When BeO (wurtzite), Zn content 16.7% of cation sites (zero stress, one Be₄₀Zn₈O₄₈ special quasirandom structure (SQS)) is calculated with r2SCAN+rVV10, the average Born effective charge of Be perpendicular to the c axis is 1.85 e, the Z*33(Be), mean, with axis 3 along c is 1.90 e, the average Born effective charge of Zn perpendicular to the c axis is 1.90 e, the Z*33(Zn), mean, with axis 3 along c is 2.03 e, the average Born effective charge of O perpendicular to the c axis is -1.86 e and the Z*33(O), mean, with axis 3 along c is -1.92 e.